Ir3V (L12) at V richness 0.7 was studied in PBE (five facets), where its average surface energy equals 2.70 J m⁻², its {100} facet exposure percentage equals 13.4 %, its contribution of the dominant facets to the total surface area equals 57.4 % and its work-function variation equals 323 meV.
Within PBE (five facets), the RuAl (B₂) structure at a richness in aluminum of 0.27 is found to have an average surface energy of 1.86 J m⁻², a contribution of the dominant facets to the total surface area of 70.6 % and a work-function variation of 524 meV.